DFT results

compound, system, theory, mean Z* of Nb [e], mean Z* of Zr [e], mean Z* of Sr [e], mean Z* of O [e]
monoclinic P21/c ZrO2 co-doped with Sr (3.12%) and Nb (6.25%) on the cation sublattice, "fully relaxed, single Zr29Nb2SrO64 SQS", r²SCAN+rVV10, 6.29, 5.33, 2.61, -2.65